crystal  space group  system  method  result
La3ZnGa2  P4/mmm, no. 123  -  PBEsol+SOC  mean density of states in a window of roughly ±0.2 eV centred on EF 0.897 states/eV per atom
TaNb3VN5  P3m1, no. 156  -  PBEsol  mean density of states in a window of roughly ±0.2 eV centred on EF 0.125 states/eV per atom; polycrystalline shear modulus in the Voigt-Reuss-Hill approximation 233.0 GPa; Young's modulus (Voigt–Reuss–Hill average) 569.6 GPa; elastic stiffness constant C11 612.3 GPa; elastic stiffness constant C12 215.6 GPa; elastic stiffness constant C13 150.2 GPa
Zn3Al2  I4/mmm, no. 139  -  PBEsol  mean density of states in a window of roughly ±0.2 eV centred on EF 0.274 states/eV per atom; isotropically averaged Drude plasma energy 10.90 eV; unscreened plasma energy in the basal plane 11.09 eV; free-carrier plasma energy in the c direction 10.52 eV; direction-averaged resistivity scaling figure of merit (ρ0λ) 6.494 10⁻¹⁶ Ω m²; in-plane ρλ product 6.292 10⁻¹⁶ Ω m²
TiTaInC  P-6m2, no. 187  -  PBEsol  mean density of states in a window of roughly ±0.2 eV centred on EF 0.331 states/eV per atom; polycrystalline shear modulus in the Voigt-Reuss-Hill approximation 107.5 GPa; Young's modulus (Voigt–Reuss–Hill average) 265.7 GPa; elastic stiffness constant C11 315.6 GPa; elastic stiffness constant C12 101.3 GPa; elastic stiffness constant C13 97.27 GPa
Co2Zn2Si  P-3m1, no. 164  -  WC  mean density of states in a window of roughly ±0.2 eV centred on EF 0.582 states/eV per atom
VCrIr3Mn3  P-6m2, no. 187  uniaxial strain ε = +2% along [11-20]  PBEsol  mean density of states in a window of roughly ±0.2 eV centred on EF 1.322 states/eV per atom; strain-induced change in total energy 6.171 meV/atom; uniaxial stress (+ tensile, − compressive) 7.674 GPa
Ti4TaCo3  P4/mmm  +0.8% uniaxial strain along [110]  r²SCAN+rVV10  mean density of states in a window of roughly ±0.2 eV centred on EF 0.956 states/eV per atom; strain-induced change in total energy 0.343 meV/atom; uniaxial stress (+ tensile, − compressive) 1.225 GPa
CaIrSn  P4/nmm, no. 129  -  PBEsol  mean density of states in a window of roughly ±0.2 eV centred on EF 0.487 states/eV per atom; polycrystalline shear modulus in the Voigt-Reuss-Hill approximation 36.68 GPa; Young's modulus (Voigt–Reuss–Hill average) 94.09 GPa; elastic stiffness constant C11 147.0 GPa; elastic stiffness constant C12 50.59 GPa; elastic stiffness constant C13 39.00 GPa
Ag4Cd2InGa  Cmmm, no. 65  -  PBEsol  mean density of states in a window of roughly ±0.2 eV centred on EF 0.259 states/eV per atom
Ba2SiGe  Amm2, no. 38  -  v2-sregTM  mean density of states in a window of roughly ±0.2 eV centred on EF 0.328 states/eV per atom
Ba2HfFeO6  Fm-3m  -  SCAN  mean density of states in a window of roughly ±0.2 eV centred on EF 0.145 states/eV per atom; spin polarization P close to the Fermi level 100 %; largest local magnetic moment (spin contribution) 3.536 Bohr magnetons
SrMgZn2Ga  Imm2, no. 44  -  HISS  mean density of states in a window of roughly ±0.2 eV centred on EF 0.430 states/eV per atom